formula  system  functional  remark  result
hydrogen-passivated silicon (110) surface outside the reaction site  reaction AsH3(g) → AsH2* + H* (dissociative adsorption) at two bonded surface atoms (bare Si and bare Si), A = 1.25 nm² per surface cell  RPBE//r2SCAN+rVV10  r2SCAN+rVV10 missed its lab check on barriers  ΔE‡ (from the adsorbed state) 0.44 eV; apparent activation energy (TS relative to the separated reactants) 0.25 eV; reverse activation energy 2.08 eV
post-reaction complex for the gas-phase ligand metathesis MoBr<sub>4</sub> + AlH<sub>3</sub> → MoHBr<sub>3</sub> + AlH<sub>2</sub>Br  on the triplet surface  r2SCAN-D4//ωB97X-D3(BJ)  not checked against measurements  enthalpy minus the summed enthalpies of the isolated reactants, all at 298 K -148.9 kJ mol⁻¹
gas-phase reaction SeH(NEtMe) → SeH(NHMe) + C2H4  -  r2SCAN-D4//PBE0-D3(BJ)  not checked against measurements  reaction enthalpy ΔH<sub>r</sub> at T = 298 K 90.8 kJ mol⁻¹
pyridine adsorbed on a free monolayer of MoS2  molecularly adsorbed at 0.72 per nm²  rev-vdW-DF2//r2SCAN+rVV10  not checked against measurements  binding energy to the surface (negative if bound) -0.45 eV
gas-phase oxidative addition Ir(MeCp) + CH4 → IrH(MeCp)(CH3)  -  ωB97M-V//ωB97X-D3(BJ)  this method missed its lab check on activation energies; a lower saddle may exist; one step's saddle wasn't found in DFT; strong spin-orbit coupling is left out  relative enthalpy ΔH of the singlet TS in step 2 of 2 at 298 K (separated reactants as zero) -47.6 kJ mol⁻¹
Cl<sub>2</sub> adsorbed on amorphous Si<sub>3</sub>N<sub>4</sub> (NH<sub>2</sub>: 4.3 nm⁻², NH: 4.3 nm⁻²)  molecularly adsorbed at 0.86 per nm²  r2SCAN+rVV10  one small patch, and a learned potential made the glass; the surface is metastable, as it has a lower form  total Bader charge summed over the adsorbate atoms, net of nuclear charge -0.41 e; vacuum-level change caused by the adsorbate 0.88 eV
unfunctionalized TiN(100)  ordered monolayer of the phosphonic acid C6H7O3P (R-PO(OH)2 → RPO3* + H2, R = phenyl), coverage 3.74 molecules nm⁻², 1 per surface cell  BEEF-vdW on rev-vdW-DF2 geometries  this kind of calculation missed its lab check; such changes were mostly too negative  coating-induced work function change 0.54 eV
breakdown of CH<sub>2</sub>OH already adsorbed on iridium (211) into CH<sub>2</sub>* and OH*  -  rev-vdW-DF2  -  C–O distance in the transition state, breaking bond 2.15 angstrom; imaginary frequency of the transition state (magnitude, rigid slab) 256 cm^-1; Bader charge on the adsorbate in the transition state (net) -0.31 e; zero-point energy correction to the forward activation energy -0.11 eV